r2SCAN run on wz-AlN with a cation-site La concentration of 8.33%, (0001) film, equibiaxial strain -3%, one SQS realization, cell contents Al₄₄La₄N₄₈ (remark: not checked against measurements) finished: ε⊥^S (static, E ⊥ c) = 9.08, static dielectric constant along c at fixed strain = 10.97
LDA run on wurtzite AlN with Ca on 16.7% of the cation sites and Zr on 16.7% of the cation sites, (0001) film at +2% biaxial strain, one quasi-random Al32Ca8Zr8N48 cell (remark: not checked against measurements) finished: ε⊥^S (static, E ⊥ c) = 10.93, static dielectric constant along c at fixed strain = 14.72
PBEsol run on wz-GaN with a cation-site Sc concentration of 45.8%, fully relaxed, single Ga₂₆Sc₂₂N₄₈ SQS (remark: not checked against measurements) finished: ε⊥^S (static, E ⊥ c) = 11.59, static dielectric constant along c at fixed strain = 15.16
LDA run on wz-GaN with a cation-site In concentration of 33.3%, fully relaxed, single Ga₃₂In₁₆N₄₈ SQS (remark: not checked against measurements) finished: ε⊥^S (static, E ⊥ c) = 11.00, static dielectric constant along c at fixed strain = 12.14
r2SCAN run on wz-ZnO with a cation-site Mg concentration of 4.17%, fully relaxed, single Zn₄₆Mg₂O₄₈ SQS (remark: not checked against measurements) finished: ε⊥^S (static, E ⊥ c) = 8.59, static dielectric constant along c at fixed strain = 9.45
HSE06 run on w-Al₀.₆₇Sc₀.₃₃N with 6.25% Ge and 2.08% compensating vacancies on the cation sublattice, fully relaxed, single Al₂₈Sc₁₆Ge₃N₄₈ SQS finished: ε⊥^S (static, E ⊥ c) = 9.46, static dielectric constant along c at fixed strain = 13.16
r2SCAN run on wz-BeO with a cation-site Zn concentration of 16.7%, fully relaxed, single Be₄₀Zn₈O₄₈ SQS (remark: not checked against measurements) finished: ε⊥^S (static, E ⊥ c) = 7.47, static dielectric constant along c at fixed strain = 8.39, high-frequency dielectric constant perpendicular to the c axis = 3.13, high-frequency relative permittivity ε∞ along c = 3.20
r²SCAN+rVV10 run on wz-GaN with a cation-site Y concentration of 8.33%, (0001) film, equibiaxial strain -2%, one SQS realization, cell contents Ga₄₄Y₄N₄₈ (remark: not checked against measurements) finished: ε⊥^S (static, E ⊥ c) = 9.68, static dielectric constant along c at fixed strain = 11.12
r2SCAN run on wz-AlN with a cation-site Sc concentration of 8.33%, (0001) film, equibiaxial strain +1%, one SQS realization, cell contents Al₄₄Sc₄N₄₈ (remark: not checked against measurements) finished: ε⊥^S (static, E ⊥ c) = 8.37, static dielectric constant along c at fixed strain = 10.31
r²SCAN+rVV10 run on wz-Al₀.₇₅Sc₀.₂₅N with a cation-site Ga concentration of 50%, fully relaxed, single Ga₂₄Sc₁₂Al₁₂N₄₈ SQS finished: ε⊥^S (static, E ⊥ c) = 9.93, static dielectric constant along c at fixed strain = 12.20
PBEsol run on Be/Ge co-substituted wurtzite AlN with cation-site fractions of 16.7% Be and 16.7% Ge, fully relaxed, single Al₃₂Be₈Ge₈N₄₈ SQS finished: ε⊥^S (static, E ⊥ c) = 9.22, static dielectric constant along c at fixed strain = 10.64
LDA run on wz-GaN with a cation-site Y concentration of 33.3%, (0001) film, equibiaxial strain +1%, one SQS realization, cell contents Ga₃₂Y₁₆N₄₈ (remark: not checked against measurements) finished: ε⊥^S (static, E ⊥ c) = 12.07, static dielectric constant along c at fixed strain = 16.19
r2SCAN run on wz-Al₀.₆₇Sc₀.₃₃N with a cation-site B concentration of 16.7%, (0001) film, equibiaxial strain -1%, one SQS realization, cell contents Al₂₄Sc₁₆B₈N₄₈ (remark: not checked against measurements) finished: ε⊥^S (static, E ⊥ c) = 11.08, static dielectric constant along c at fixed strain = 15.96
LDA run on wz-GaN with a cation-site La concentration of 16.7%, (0001) film, equibiaxial strain -2%, one SQS realization, cell contents Ga₄₀La₈N₄₈ (remark: not checked against measurements) finished: ε⊥^S (static, E ⊥ c) = 12.76, static dielectric constant along c at fixed strain = 14.55
r2SCAN run on scandium-doped wurtzite AlN (33.3% of cation sites) with dopants filling consecutive basal planes in turn, unstrained Al₃₂Sc₁₆N₄₈ supercell finished: ε⊥^S (static, E ⊥ c) = 9.75, static dielectric constant along c at fixed strain = 11.01
HSE06 run on wurtzite AlN with Er on 33.3% of the cation sites, stress-free, one quasi-random Al32Er16N48 cell finished: ε⊥^S (static, E ⊥ c) = 9.66, static dielectric constant along c at fixed strain = 12.89
LDA run on wz-AlN with a cation-site Dy concentration of 8.33%, fully relaxed, single Al₄₄Dy₄N₄₈ SQS finished: ε⊥^S (static, E ⊥ c) = 8.76, static dielectric constant along c at fixed strain = 10.61
PBEsol run on wurtzite GaN with Sb on 4.17% of the cation sites, stress-free, one quasi-random Ga46Sb2N48 cell (remark: not checked against measurements) finished: ε⊥^S (static, E ⊥ c) = 12.75, static dielectric constant along c at fixed strain = 14.19
PBEsol run on Mg/Ge co-substituted wurtzite AlN with cation-site fractions of 25% Mg and 25% Ge, fully relaxed, single Al₂₄Mg₁₂Ge₁₂N₄₈ SQS finished: ε⊥^S (static, E ⊥ c) = 9.13, static dielectric constant along c at fixed strain = 10.37
r²SCAN+rVV10 run on wz-Ga₀.₇₅Sc₀.₂₅N with a cation-site La concentration of 4.17%, fully relaxed, single Ga₃₄Sc₁₂La₂N₄₈ SQS (remark: not checked against measurements) finished: ε⊥^S (static, E ⊥ c) = 11.20, static dielectric constant along c at fixed strain = 13.75
r2SCAN run on wurtzite ZnO with Li on 8.33% of the cation sites and B on 8.33% of the cation sites, stress-free, one quasi-random Zn40Li4B4O48 cell (remark: not checked against measurements) finished: ε⊥^S (static, E ⊥ c) = 9.52, static dielectric constant along c at fixed strain = 9.65
HSE06 run on Ca/Hf co-substituted wurtzite GaN with cation-site fractions of 16.7% Ca and 16.7% Hf, fully relaxed, single Ga₃₂Ca₈Hf₈N₄₈ SQS (remark: not checked against measurements) finished: ε⊥^S (static, E ⊥ c) = 10.65, static dielectric constant along c at fixed strain = 13.61
HSE06 run on Sr/Si co-substituted wurtzite AlN with cation-site fractions of 4.17% Sr and 4.17% Si, fully relaxed, single Al₄₄Sr₂Si₂N₄₈ SQS finished: ε⊥^S (static, E ⊥ c) = 8.13, static dielectric constant along c at fixed strain = 10.21
HSE06 run on wurtzite GaN with Ca on 16.7% of the cation sites and Ta on 8.33% of the cation sites, stress-free, one quasi-random Ga36Ca8Ta4N48 cell (remark: not checked against measurements) finished: ε⊥^S (static, E ⊥ c) = 10.63, static dielectric constant along c at fixed strain = 12.30
r2SCAN run on wz-AlN with a cation-site Lu concentration of 33.3%, fully relaxed, single Al₃₂Lu₁₆N₄₈ SQS finished: ε⊥^S (static, E ⊥ c) = 9.31, static dielectric constant along c at fixed strain = 12.15
r²SCAN+rVV10 run on Ca/Si co-substituted wurtzite GaN with cation-site fractions of 8.33% Ca and 8.33% Si, (0001) film, equibiaxial strain -2%, one SQS realization, cell contents Ga₄₀Ca₄Si₄N₄₈ (remark: not checked against measurements) finished: ε⊥^S (static, E ⊥ c) = 9.55, static dielectric constant along c at fixed strain = 10.88
r2SCAN run on Be/Si co-substituted wurtzite AlN with cation-site fractions of 12.5% Be and 12.5% Si, fully relaxed, single Al₃₆Be₆Si₆N₄₈ SQS finished: ε⊥^S (static, E ⊥ c) = 8.45, static dielectric constant along c at fixed strain = 10.02
PBEsol run on wurtzite ZnO with Hf on 4.17% of the cation sites and compensating vacancies on 4.17% of the cation sites, stress-free, one quasi-random Zn44Hf2O48 cell (remark: not checked against measurements; the gap is narrow, which makes responses unsure) finished: ε⊥^S (static, E ⊥ c) = 10.10, static dielectric constant along c at fixed strain = 11.95
r2SCAN run on Mg/Ta co-substituted wurtzite AlN with cation-site fractions of 16.7% Mg and 8.33% Ta, (0001) film, equibiaxial strain -1%, one SQS realization, cell contents Al₃₆Mg₈Ta₄N₄₈ (remark: not checked against measurements) finished: ε⊥^S (static, E ⊥ c) = 8.36, static dielectric constant along c at fixed strain = 10.06
HSE06 run on w-ZnO with 4.17% In and 2.08% compensating vacancies on the cation sublattice, fully relaxed, single Zn₄₅In₂O₄₈ SQS (remark: not checked against measurements) finished: ε⊥^S (static, E ⊥ c) = 8.29, static dielectric constant along c at fixed strain = 9.76
r2SCAN run on wurtzite Al₀.₇₅Sc₀.₂₅N in which Hf replaces 2.08% of the cations and C replaces 2.08% of the anions, fully relaxed, single Al₃₅Sc₁₂HfCN₄₇ SQS finished: ε⊥^S (static, E ⊥ c) = 9.22, static dielectric constant along c at fixed strain = 12.79
LDA run on wurtzite AlN with Sc on 50% of the cation sites, with the dopants filling adjacent basal planes in turn, stress-free, Al24Sc24N48 cell finished: ε⊥^S (static, E ⊥ c) = 10.80, static dielectric constant along c at fixed strain = 12.63